DFT results

* Pb3Zr2SnO9 (Cm): LAK computed Eg 3.61 eV
* Rb2LiIrH6 (P-3m1), (11-20) surface, 11.8 Å film: HSE computed Eg 3.38 eV
* CdPb4S3Se2 (I4mm), (100) surface plane, 8.4 Å slab: HSE computed Eg 1.85 eV
* Sc5IrPt4 (P4/mmm): HSE computed Eg 0.00 eV
* TaSn3SSe7 (Pm), sheet, 1 layer: r2SCAN+D3(BJ) computed Eg 0.00 eV
* AlZnIr2 (Fm-3m), (110) surface plane, 12.7 Å slab: WC computed Eg 0.00 eV
* NiPt6Mn2 (Fmmm), (010) surface plane, 11.3 Å slab: HSE (remark: not the ground state) computed Eg 0.00 eV
* FeSc2Si2 (C2/m), (010) surface plane, 5.9 Å slab: HISS computed Eg 0.00 eV